First-principles data

Within the bands' velocities (r2SCAN, with PBEsol's spin-orbit correction), As1 S4 Th5 (#71) is found to have a bare plasma frequency from the r2SCAN functional, after any correction for spin-orbit effects of 4.97 eV.

Within the bands' velocities (r2SCAN, with PBEsol's spin-orbit correction), Hf2PdSb3 (hafnium palladium antimonide) (#115) is found to have a bare plasma frequency from the r2SCAN functional, after any correction for spin-orbit effects of 3.83 eV.

the Ti-Re-Rh compound Ti2ReRh (#225) was studied in the bands' velocities (r2SCAN, with PBEsol's spin-orbit correction), where its bare plasma frequency from the r2SCAN functional, after any correction for spin-orbit effects equals 2.59 eV.

Ta3NbSe2 (tantalum niobium selenide) (#99) was studied in the bands' velocities (r2SCAN, with PBEsol's spin-orbit correction), where its bare plasma frequency from the r2SCAN functional, after any correction for spin-orbit effects equals 2.48 eV.

Within the bands' velocities (r2SCAN, with PBEsol's spin-orbit correction), Th3Si2 (thorium silicide) (#127) is found to have a bare plasma frequency from the r2SCAN functional, after any correction for spin-orbit effects of 2.81 eV.

Ba3Cu4Sb4 (barium copper antimonide) (#12) was studied in the bands' velocities (r2SCAN, with PBEsol's spin-orbit correction), where its bare plasma frequency from the r2SCAN functional, after any correction for spin-orbit effects equals 1.61 eV.

Hf3O (hafnium oxide) (#167) was studied in the bands' velocities (r2SCAN, with PBEsol's spin-orbit correction), where its bare plasma frequency from the r2SCAN functional, after any correction for spin-orbit effects equals 2.06 eV.

the Sc-Hf-Rh compound ScHfRh2 (#225) was studied in the bands' velocities (r2SCAN, with PBEsol's spin-orbit correction), where its bare plasma frequency from the r2SCAN functional, after any correction for spin-orbit effects equals 5.76 eV.

the Sr-Sn compound SrSn3 (#166) was studied in the bands' velocities (r2SCAN, with PBEsol's spin-orbit correction), where its bare plasma frequency from the r2SCAN functional, after any correction for spin-orbit effects equals 3.15 eV.

YHf2N3 (P-3m1) was studied in the bands' velocities (r2SCAN, with PBEsol's spin-orbit correction), where its bare plasma frequency from the r2SCAN functional, after any correction for spin-orbit effects equals 6.80 eV.

Within the bands' velocities (r2SCAN, with PBEsol's spin-orbit correction), the Sr-Ga-Sn compound SrGaSn (#194) is found to have a bare plasma frequency from the r2SCAN functional, after any correction for spin-orbit effects of 1.89 eV.

PtTe2 (platinum telluride) (#164) was studied in the bands' velocities (r2SCAN, with PBEsol's spin-orbit correction), where its bare plasma frequency from the r2SCAN functional, after any correction for spin-orbit effects equals 3.39 eV.